{"compound": "SiTe (silicon monotelluride)", "space_group": "Cmc21, #36", "system": "2D form, 1-layer", "method": "r²SCAN+D3(BJ)", "electron affinity χ [eV]": 3.85}
{"compound": "TlK2SbCl6", "space_group": "R3, #146", "system": "V_Cl[0] defect (site 1 of 2), 30-atom simulation cell", "method": "PBEsol", "net spin magnetic moment per cell [μ_B]": 1, "largest on-site spin moment [μ_B]": 0.367}
{"compound": "SnNi2Zr2", "space_group": "P42/mnm, #136", "system": "(100) slab, 3.5 Å slab", "method": "PBEsol", "electronic density of states near the Fermi level (within about 0.2 eV) [states/eV per atom]": 1.215}
{"compound": "BeSrAsH", "space_group": "P3m1, #156", "system": "(11-20) slab, 7.9 Å slab", "method": "r²SCAN", "electron affinity χ [eV]": 2.60}
{"compound": "BaSeP2O8", "space_group": "C2/m, #12", "method": "sX-LDA", "calculated energy gap [eV]": 4.02}
{"compound": "CaSc2O4 (calcium scandate)", "space_group": "I41/amd, #141", "system": "P_O defect, 1 of 16 replaced", "method": "HSE06", "calculated maximum gap around the Fermi energy [eV]": 2.240, "calculated energy gap between occupied and unoccupied states [eV]": 0.000, "net spin magnetic moment per cell [μ_B]": 1, "largest on-site spin moment [μ_B]": 0.344}
{"compound": "Sr4FeCo3N8", "space_group": "Cm", "method": "r²SCAN", "average distance d_avg from Fe to the 4 nearest atoms [Å]": 1.768, "average distance d_avg from Co to the 4 nearest atoms [Å]": 1.803}
{"compound": "6R-TaSe2", "space_group": "R3m", "system": "Bi substituting for Se (site 1 of 4), 1 in 16", "method": "rVV10", "energy of substitution [eV]": 1.67}
{"compound": "Sc5Pd4Si6", "space_group": "C2/m", "system": "W substituting for Sc (12-fold site), 1 in 10", "method": "HSE06", "electronic density of states near the Fermi level (within about 0.4 eV) [states/eV per atom]": 0.297}
{"compound": "AgH3NBr", "space_group": "P21/m, #11", "system": "(010) slab, 14.8 Å slab", "method": "r²SCAN", "ionisation energy [eV]": 5.42}
{"compound": "diamond (carbon)", "system": "V_C[0] defect, 54-atom supercell, elemental reference states", "experiment": "C (graphite, P63/mmc): vacancy formation energy = 7 eV", "method": "SCC-DFTB (tight binding)", "ΔEf [eV]": 6.83}
{"compound": "Ta5Nb4Pt", "space_group": "P4/mmm", "method": "PET-OMat-S (machine-learned potential)", "C44 [GPa]": 26.46, "Poisson's ratio (Hill)": 0.416, "polycrystalline longitudinal elastic wave velocity vl [km/s]": 4.119, "isotropic aggregate VS [km/s]": 1.560, "θD from the mean sound velocity [K]": 201.1}
{"compound": "PtIr2", "space_group": "I4/mmm, #139", "system": "(100) slab, 5.5 Å slab", "method": "PBEsol", "electronic density of states near the Fermi level (within about 0.2 eV) [states/eV per atom]": 1.712}
{"compound": "PdSc6Si2", "space_group": "P31m, #157", "method": "r²SCAN", "cell length a [Å]": 7.342, "c-axis lattice parameter [Å]": 3.949}
{"compound": "La2PtGa", "space_group": "P21/m", "system": "(010) surface, 13.0 Å film", "method": "LDA", "remark": "doubtful: it includes the strain energy of another functional's geometry", "E_surf [J/m^2]": 1.08}
{"compound": "ordered Cd0.4Hg0.2Zn0.4Se", "space_group": "R3m, #160", "system": "Sb_Se defect (next to 3 Cd and 1 Zn), 1 of 20 replaced", "method": "LDA", "remark": "doubtful: the moment doesn't fit the electron count, so bands are partly filled on this k-mesh", "net spin magnetic moment per cell [μ_B]": 0.630, "largest on-site spin moment [μ_B]": 0.308}
{"compound": "LuYGe2O7", "space_group": "C2, #5", "method": "rSCAN", "harmonic mean of the directional hole effective masses [m_0]": 2.258}
{"compound": "ordered PdSe0.5S1.5", "space_group": "P21, #4", "method": "HSE12s", "electronic density of states near the Fermi level (within about 0.4 eV) [states/eV per atom]": 0.011}
{"compound": "InP (indium phosphide)", "space_group": "P42/mnm, #136", "system": "(001) slab, 6.2 Å slab", "experiment": "InP (zincblende, F-43m): electron affinity = 4.37 eV", "method": "HISS", "electron affinity χ [eV]": 4.30}
{"compound": "Zn2HgTe3", "space_group": "Cc, #9", "system": "(010) slab, 6.6 Å slab", "method": "PBEsol+D3(BJ)", "ionisation energy [eV]": 5.21}
{"compound": "CdVI4", "space_group": "C2/m, #12", "system": "2D form, 1-layer", "method": "HSE06+D3", "mean distance to the closest neighbouring atom [Å]": 2.892, "geometric thickness (center to center of the outermost atoms) [Å]": 3.361, "cell length a [Å]": 4.184, "unit-cell edge length b [Å]": 7.281}
{"compound": "Ba3SiO5 (tribarium silicate)", "space_group": "P-43m, #215", "method": "TASK", "calculated energy gap [eV]": 5.27}
{"compound": "AgBS2", "system": "(100) surface slab, thickness ≈ 13 Å, indices referred to the ordered cell, Se substituted for the outermost S", "method": "HSE06", "calculated direct band gap [eV]": 2.316}
{"compound": "TiV", "space_group": "P4/nmm", "system": "Zr substituting for Ti, 1 in 16", "method": "HSE06", "electronic density of states near the Fermi level (within about 0.4 eV) [states/eV per atom]": 0.925}